{"formula": "MgTeCl6", "sg": "R3, No. 146", "case": "gap: G0W0, wavelength: 230, thickness: 500", "xc": "an independent-particle absorption spectrum with spin-orbit coupling (r²SCAN, with G0W0's shift)", "computed absorption onset offset E_onset − E_g including SOC [eV]": 0.03, "index of refraction at λ = 230 nm with spin–orbit interaction": 3.24, "birefringence at 230 nm with SOC": 0.590}
{"formula": "NiGe2Se4", "sg": "P2/m, No. 10", "case": "gap: HSE06, wavelength: 1550, thickness: 500", "xc": "an independent-particle absorption spectrum with spin-orbit coupling (PBE, with HSE06's shift)", "computed absorption onset offset E_onset − E_g including SOC [eV]": 0.74, "polarization anisotropy of the absorption onset with spin-orbit coupling [eV]": 0.20, "absorption coefficient at 1550 nm with SOC [per μm]": 0.00, "maximum theoretical photovoltaic efficiency of a 500 nm thick absorber layer including spin-orbit coupling [%]": 12.8, "index of refraction at λ = 1550 nm with spin–orbit interaction": 3.07, "birefringence at 1550 nm with SOC": 0.372}
{"formula": "Be2Ba7O6Te3", "sg": "R-3m, No. 166", "case": "gap: HSE06, wavelength: 589, thickness: 500", "xc": "an independent-particle absorption spectrum with spin-orbit coupling (r²SCAN, with HSE06's shift)", "computed absorption onset offset E_onset − E_g including SOC [eV]": 0.18, "index of refraction at λ = 589 nm with spin–orbit interaction": 2.17, "birefringence at 589 nm with SOC": 0.030}
{"formula": "SnSbSF3", "sg": "P1, No. 1", "case": "gap: HSE06, wavelength: 589, thickness: 500", "xc": "an independent-particle absorption spectrum with spin-orbit coupling (r²SCAN, with HSE06's shift)", "computed absorption onset offset E_onset − E_g including SOC [eV]": 0.19, "index of refraction at λ = 589 nm with spin–orbit interaction": 2.17, "birefringence at 589 nm with SOC": 0.225}